Calculated properties

PBEsol predicts that Au2HgSiS4 (I-42m) has a lowest zone-center optical phonon frequency (negative if imaginary) of -30.81 cm^-1.
LDA gives BaO4 (P2/m) an atomic volume of 14.2 Å^3/atom.
HSE06 gives Y3CuO6 (P2/m) a calculated VBM–CBM gap of 2.18 eV.
PBEsol+SOC gives W3MoSi2C6 (P3m1) a density of states N(E) averaged over approximately EF ± 0.4 eV of 0.486 states/eV per atom.